Simulation summary

Task: estimate the RPBE + Boltzmann transport result for Pd2In3 [P-3m1] (remark: the same calculation in r2SCAN missed its lab check).
Answer: phonon-limited resistivity at 673 K (along a) 26.1 μΩ cm, phonon-limited resistivity at 673 K (along c) 41.3 μΩ cm and phonon-limited resistivity at 673 K (averaged over directions) 29.8 μΩ cm

Q: What does RPBE + Boltzmann transport give for C49 zirconium disilicide (remark: the same calculation in r2SCAN missed its lab check)?
A: The phonon-limited resistivity at 673 K (along a) is 39.6 μΩ cm, the phonon-limited resistivity at 673 K (along b) is 98.9 μΩ cm, the phonon-limited resistivity at 673 K (along c) is 33.2 μΩ cm and the phonon-limited resistivity at 673 K (averaged over directions) is 45.8 μΩ cm.

Task: estimate the PBEsol + Boltzmann transport result for Cu2CaSi2 [I4/mmm] (remark: the same calculation in r2SCAN missed its lab check).
Answer: phonon-limited resistivity at 673 K (along a) 23.4 μΩ cm, phonon-limited resistivity at 673 K (along c) 16.5 μΩ cm and phonon-limited resistivity at 673 K (averaged over directions) 20.6 μΩ cm

Q: What does r2SCAN + Boltzmann transport give for L10 ZnPt (remark: this method missed its lab check)?
A: The phonon-limited resistivity at 673 K (along a) is 8.42 μΩ cm, the phonon-limited resistivity at 673 K (along c) is 5.65 μΩ cm and the phonon-limited resistivity at 673 K (averaged over directions) is 7.24 μΩ cm.

Task: estimate the PBEsol + Boltzmann transport result for hexagonal WC [P-6m2] (remark: the same calculation in r2SCAN missed its lab check).
Answer: phonon-limited resistivity at 673 K (along a) 33.1 μΩ cm, phonon-limited resistivity at 673 K (along c) 33.9 μΩ cm and phonon-limited resistivity at 673 K (averaged over directions) 33.4 μΩ cm

Q: What does r2SCAN + Boltzmann transport give for AlPdLu [P-62m] (remark: this method missed its lab check; the phonons aren't converged; the lattice has imaginary phonons at 295 K in one or more functionals)?
A: The phonon-limited resistivity at 673 K (along a) is 89.3 μΩ cm, the phonon-limited resistivity at 673 K (along c) is 42.4 μΩ cm and the phonon-limited resistivity at 673 K (averaged over directions) is 65.3 μΩ cm.

Q: What does r2SCAN + Boltzmann transport give for Pt2Mo-type VNi2 [Immm] (remark: this method missed its lab check)?
A: The phonon-limited resistivity at 673 K (along a) is 23.0 μΩ cm, the phonon-limited resistivity at 673 K (along b) is 32.2 μΩ cm, the phonon-limited resistivity at 673 K (along c) is 100 μΩ cm and the phonon-limited resistivity at 673 K (averaged over directions) is 35.5 μΩ cm.

Task: estimate the r2SCAN + Boltzmann transport result for B19 IrMo (remark: this method missed its lab check; the phonons aren't converged).
Answer: phonon-limited resistivity at 673 K (along a) 26.3 μΩ cm, phonon-limited resistivity at 673 K (along b) 26.8 μΩ cm, phonon-limited resistivity at 673 K (along c) 27.0 μΩ cm and phonon-limited resistivity at 673 K (averaged over directions) 26.7 μΩ cm

Q: What does PBEsol + Boltzmann transport give for Cu2ScSi2 [I4/mmm] (remark: the same calculation in r2SCAN missed its lab check)?
A: The phonon-limited resistivity at 673 K (along a) is 22.9 μΩ cm, the phonon-limited resistivity at 673 K (along c) is 24.0 μΩ cm and the phonon-limited resistivity at 673 K (averaged over directions) is 23.3 μΩ cm.

Task: estimate the RPBE + Boltzmann transport result for Be2Ta3 [P4/mbm] (remark: the same calculation in r2SCAN missed its lab check; the phonons aren't converged; the mean free path is too short for Boltzmann transport to be reliable).
Answer: phonon-limited resistivity at 673 K (along a) 93.5 μΩ cm, phonon-limited resistivity at 673 K (along c) 52.7 μΩ cm and phonon-limited resistivity at 673 K (averaged over directions) 74.3 μΩ cm

Q: What does PBEsol + Boltzmann transport give for 9R lithium [R-3m]?
A: The phonon-limited resistivity at 673 K (along a) is 23.8 μΩ cm, the phonon-limited resistivity at 673 K (along c) is 22.6 μΩ cm and the phonon-limited resistivity at 673 K (averaged over directions) is 23.4 μΩ cm.

Task: estimate the RPBE + Boltzmann transport result for Os2Al3 [I4/mmm] (remark: the same calculation in r2SCAN missed its lab check).
Answer: phonon-limited resistivity at 673 K (along a) 28.5 μΩ cm, phonon-limited resistivity at 673 K (along c) 127 μΩ cm and phonon-limited resistivity at 673 K (averaged over directions) 38.5 μΩ cm

Task: estimate the RPBE + Boltzmann transport result for Cu2YSi2 [I4/mmm] (remark: the same calculation in r2SCAN missed its lab check).
Answer: phonon-limited resistivity at 673 K (along a) 25.7 μΩ cm, phonon-limited resistivity at 673 K (along c) 25.8 μΩ cm and phonon-limited resistivity at 673 K (averaged over directions) 25.7 μΩ cm

Task: estimate the PBEsol + Boltzmann transport result for AgPt5Si [P4/mmm] (remark: the same calculation in r2SCAN missed its lab check).
Answer: phonon-limited resistivity at 673 K (along a) 26.9 μΩ cm, phonon-limited resistivity at 673 K (along c) 34.1 μΩ cm and phonon-limited resistivity at 673 K (averaged over directions) 28.9 μΩ cm

Task: estimate the PBEsol + Boltzmann transport result for C40 NbSi2 [P6222] (remark: the same calculation in r2SCAN missed its lab check).
Answer: phonon-limited resistivity at 673 K (along a) 104 μΩ cm, phonon-limited resistivity at 673 K (along c) 56.7 μΩ cm and phonon-limited resistivity at 673 K (averaged over directions) 81.5 μΩ cm

Task: estimate the r2SCAN + SOC + Boltzmann transport result for Ag2SrSi2 [I4/mmm] (remark: the same calculation in r2SCAN missed its lab check).
Answer: phonon-limited resistivity at 673 K (along a) 29.5 μΩ cm, phonon-limited resistivity at 673 K (along c) 18.9 μΩ cm and phonon-limited resistivity at 673 K (averaged over directions) 24.9 μΩ cm

Q: What does r2SCAN + SOC + Boltzmann transport give for Pt8Ti [I4/mmm] (remark: the same calculation in r2SCAN missed its lab check)?
A: The phonon-limited resistivity at 673 K (along a) is 43.3 μΩ cm, the phonon-limited resistivity at 673 K (along c) is 36.0 μΩ cm and the phonon-limited resistivity at 673 K (averaged over directions) is 40.6 μΩ cm.

Task: estimate the r2SCAN + Boltzmann transport result for Ag2CaGe2 [I4/mmm] (remark: this method missed its lab check).
Answer: phonon-limited resistivity at 673 K (along a) 33.1 μΩ cm, phonon-limited resistivity at 673 K (along c) 19.6 μΩ cm and phonon-limited resistivity at 673 K (averaged over directions) 27.0 μΩ cm

Q: What does RPBE + Boltzmann transport give for Al2NiSc [Cmcm] (remark: the same calculation in r2SCAN missed its lab check)?
A: The phonon-limited resistivity at 673 K (along a) is 32.0 μΩ cm, the phonon-limited resistivity at 673 K (along b) is 55.7 μΩ cm, the phonon-limited resistivity at 673 K (along c) is 66.7 μΩ cm and the phonon-limited resistivity at 673 K (averaged over directions) is 46.7 μΩ cm.

Q: What does r2SCAN + Boltzmann transport give for NiAs-type SnCu [P63/mmc] (remark: this method missed its lab check)?
A: The phonon-limited resistivity at 673 K (along a) is 12.5 μΩ cm, the phonon-limited resistivity at 673 K (along c) is 16.6 μΩ cm and the phonon-limited resistivity at 673 K (averaged over directions) is 13.6 μΩ cm.

Q: What does r2SCAN + Boltzmann transport give for MoTaN [P4/nmm] (remark: this method missed its lab check; the phonons aren't converged; the lattice has imaginary phonons at 295 K in one or more functionals)?
A: The phonon-limited resistivity at 673 K (along a) is 22.6 μΩ cm, the phonon-limited resistivity at 673 K (along c) is 164 μΩ cm and the phonon-limited resistivity at 673 K (averaged over directions) is 31.7 μΩ cm.

Task: estimate the PBEsol + Boltzmann transport result for Al2Mg [I41/amd] (remark: the same calculation in r2SCAN missed its lab check).
Answer: phonon-limited resistivity at 673 K (along a) 13.3 μΩ cm, phonon-limited resistivity at 673 K (along c) 15.3 μΩ cm and phonon-limited resistivity at 673 K (averaged over directions) 13.9 μΩ cm

Task: estimate the PBEsol + Boltzmann transport result for CrB-type calcium monosilicide [Cmcm] (remark: the same calculation in r2SCAN missed its lab check).
Answer: phonon-limited resistivity at 673 K (along a) 86.9 μΩ cm, phonon-limited resistivity at 673 K (along b) 136 μΩ cm, phonon-limited resistivity at 673 K (along c) 49.4 μΩ cm and phonon-limited resistivity at 673 K (averaged over directions) 76.7 μΩ cm

Task: estimate the r2SCAN + Boltzmann transport result for TiNi2Cu [Pmmn] (with the a axis shorter than b) (remark: this method missed its lab check).
Answer: phonon-limited resistivity at 673 K (along a) 25.5 μΩ cm, phonon-limited resistivity at 673 K (along b) 30.3 μΩ cm, phonon-limited resistivity at 673 K (along c) 65.8 μΩ cm and phonon-limited resistivity at 673 K (averaged over directions) 34.3 μΩ cm